Computed values

compound & system & functional & mean bond length ⟨r⟩ of the stretching bonds [Å] \\
\hline
alpha-cristobalite SiO$_{2}$ (101) surface carrying 4.9 × 10¹⁴ single silanols/cm² & band of the Mo-O stretch of O bonded to Mo and Si (mixed with the Si-O stretch of O bonded to Mo and Si; one mode per cell) at the reacting site before the step O-MoCl4* + H2S → O-MoCl3(SH)* + HCl (earlier: MoCl5 binds at O-H and loses Cl as HCl), lateral cell size 1.6 nm² & rev-vdW-DF2 & 1.803 \\